Calculated properties

| Crystal | System | Theory | Remark | Electron affinity [eV] |
|---|---|---|---|---|
| Al$_4$SSe$_3$ | sheet | r²SCAN | - | 3.81 |
| WSe2 | sheet | PBE | - | 3.41 |
| GeS | sheet, +0.8% uniaxial strain in its plane, at right angles to a shortest lattice vector | LDA | - | 3.82 |
| MoO$_6$W | sheet | LDA+U | doubtful | 7.66 |
| TiSSe | sheet, on the lattice of ZrSSe | HSE06 | - | 5.23 |
| Bi$_2$S$_3$ | sheet, biaxially strained in plane by +2% | WC | - | 5.87 |
| Sb2Se2Te | sheet | PBE | doubtful | 4.84 |
| In$_2$SSe | sheet | PBE+D4 | doubtful | 4.35 |
| O$_2$Te | sheet | PBEsol+SOC | - | 3.69 |
| MoSSe | sheet, biaxially strained in plane by +2% | HSE06@PBE | doubtful | 3.71 |
| S$_2$Se$_2$SiSn | sheet | PBEsol | doubtful | 5.84 |
| BiInSTe$_2$ | sheet | PBEsol+D3(BJ) | doubtful | 4.78 |
| H2CdO2 | sheet, -1% biaxial strain in its plane | r²SCAN | - | 1.74 |
| Bi2Te3 | sheet, +2% uniaxial strain along a shortest lattice vector | PBEsol | - | 4.58 |
| BePTe$_3$ | sheet | PBEsol | - | 4.53 |
| Al4TeSe2S | sheet, +4% uniaxial strain in its plane, at right angles to a shortest lattice vector | PBEsol+D3 | doubtful | 4.00 |